At the HISS+SOC level, orthorhombic Ga3Ti5 in Cmmm shows a computed bandgap energy of 0.0 eV. According to HSE06@PBE, monoclinic ordered ZnS0.5Se0.5 in Pm has a computed bandgap energy of 2.6 eV. According to DFT (r2SCAN), rhombohedral MoBaF6 in R-3 has a volume of 23 Å³/atom. At the DFT (r2SCAN) level, monoclinic Ag2MgSiOSe3 in Cm shows a computed minimum direct band gap of 0.759 eV. At the OFR2 level, PdNi2 in C2/m shows a density of electronic states g(E) within roughly 0.2 eV on either side of the Fermi level of 1.405 states/eV per atom, a spin polarization around the Fermi energy of -79.58 % and a maximum atom-resolved spin moment of 0.772 μB. According to SevenNet-l3i5 (machine-learned potential), tetragonal PtCoFeMn in I-4m2 (remark: not the ground state; doubtful: it relaxed to a cell whose proportions differ from the given one's by over 8%) has an elastic constant C11 of 103.2 GPa, an elastic constant C12 of 150.6 GPa, an elastic constant C13 of 127.8 GPa, an elastic constant C33 of 266.0 GPa and an elastic constant C44 of -125.7 GPa. According to DFT (r2SCAN), trigonal SnMg3Pb2S6 in P3m1 has a heat of formation of -1.1 eV atom⁻¹. At the mBEEF level, monoclinic CdV in P2_1/m (remark: doubtful: it includes the strain energy of another functional's geometry) shows a heat of formation of 0.2 eV atom⁻¹. According to MACE-MPA-0 (machine-learned potential), triclinic Sc5LuSe4P4 in P-1 has a polycrystalline shear modulus in the Voigt-Reuss-Hill approximation of 34.74 GPa, a Hill-averaged Young's modulus of 84.53 GPa, a polycrystalline Poisson's ratio ν (Hill average) of 0.217, an isotropic aggregate VP of 4.685 km s⁻¹, a polycrystalline transverse sound velocity of 2.818 km s⁻¹ and an elastic Debye temperature θD of 327.4 K. At the SevenNet-0+D3(BJ) (machine-learned potential) level, Cd3Be2Se5 in Imm2 shows a polycrystalline shear modulus in the Voigt-Reuss-Hill approximation of 19.06 GPa, a Hill-averaged Young's modulus of 51.03 GPa, a polycrystalline Poisson's ratio ν (Hill average) of 0.339, an isotropic aggregate VP of 3.804 km s⁻¹, a polycrystalline transverse sound velocity of 1.878 km s⁻¹ and an elastic Debye temperature θD of 220.6 K. According to DFT-LDA, trigonal ordered Al0.875In0.125As in P-3m1 has a density of electronic states g(E) within roughly 0.4 eV on either side of the Fermi level of 0.274 states/eV per atom. At the r²SCAN+D3(BJ) level, trigonal Sn3Hf2S4Se6 in P3m1 (+0.75% biaxial strain in the (0001) plane) shows a hole conductivity effective mass (directional harmonic mean) of 0.305 mₑ, a strain-induced change in total energy of 1.227 meV atom⁻¹ and an average in-plane normal stress (+ tensile, − compressive) of 1.109 GPa. According to DFT (r2SCAN), BaYLiSe3 in Cmcm has a hole conductivity effective mass (directional harmonic mean) of 0.515 mₑ. At the hybrid DFT (HSE06) level, rhombohedral SrGeH6 in R-3m shows an elastic constant C33 of 140.3 GPa, an elastic constant C44 of 13.51 GPa, a polycrystalline Poisson's ratio ν (Hill average) of 0.257, an isotropic aggregate VP of 4.608 km s⁻¹, a polycrystalline transverse sound velocity of 2.636 km s⁻¹ and an elastic Debye temperature θD of 400.1 K. At the DFT (PBEsol) level, LaRhIn4Si2 in P4/mmm shows an elastic constant C33 of 126.9 GPa, an elastic constant C44 of 43.85 GPa, a polycrystalline Poisson's ratio ν (Hill average) of 0.346, an isotropic aggregate VP of 4.131 km s⁻¹, a polycrystalline transverse sound velocity of 2.005 km s⁻¹ and an elastic Debye temperature θD of 240.6 K. According to DFT (PBEsol), cubic Pd3Mo in Pm-3m has a density of electronic states g(E) within roughly 0.4 eV on either side of the Fermi level of 1.069 states/eV per atom and a maximum atom-resolved spin moment of 1.446 μB.